Calculated properties

* polar orthorhombic zirconia, Zr-site Au: r2SCAN with HSE06 band edges (remark: such peaks were too low in GaN) luminescence band maximum for radiative capture of a hole by the defect with charge -2 1.99 eV
* clean α-quartz SiO<sub>2</sub>(0001) terminated with Si–O–Si bridges, reaction H2O → OH* + H* (dissociative adsorption), 1.44 nm² cell: r2SCAN+rVV10 (remark: the saddle covers only part of the step; charges from the smooth valence density) total Bader charge of the atoms that came from the gas (at the transition state) -0.06 e
* Ti-substituted Pca2₁ ZrO<sub>2</sub>, 9.38% of cation sites, stress-free, one quasi-random Zr29Ti3O64 cell, lowest unconstrained path found for polarization reversal in 32 formula units: HSE06 on r2SCAN+rVV10 geometries calculated electronic band gap (at the transition state) 5.02 eV
* reaction Si(OH)<sub>3</sub>-OH + HF + H<sub>3</sub>O⁺ (Si–O cleavage, aq), 3 further explicit waters, etchant at 1 mol/L, its parts already together, an alternative to the lowest path found, associative path: ωB97M-V/C-PCM//B3LYP-D4 (remark: this method missed its lab check) effective activation Gibbs energy at 25 °C (maximum rise above the lowest preceding minimum, reactants included) 67.8 kJ mol⁻¹